Formula, Symmetry, Method, Formation energy [eV/atom]
FePdPt2, P4/mmm, r²SCAN, -0.26
Hf3Ti3Sn, P63/m, r²SCAN, -0.12
RbHgPdF6, C2, r²SCAN, -1.87
C11H8Fe2O7Te2, P-1, r2SCAN+rVV10, -0.38
LaGaSi, I41md, r²SCAN, -0.81
Y3RhAu2Zn3, P-62m, r²SCAN, -0.73
EuNi2B2C, I4/mmm, r²SCAN, -0.41
Rb3Ac2ThS6, C2/m, r2SCAN+rVV10, -2.08
LaPaS3, Pnma, r²SCAN, -2.20
NaAm3I8, R-3m, r2SCAN+rVV10, -1.55
Ba4RhI4, C2/m, r2SCAN+rVV10, -1.48
NbFeSn2, I4mm, r²SCAN, 0.04
Cu3SbS2, C2/m, r²SCAN, -0.14
Sc3RuPd2, P4/mmm, r²SCAN, -0.86
Hf2NbB2, P4/mbm, r²SCAN, -0.57
Sc2Ga2Te, R-3m, r²SCAN, -0.94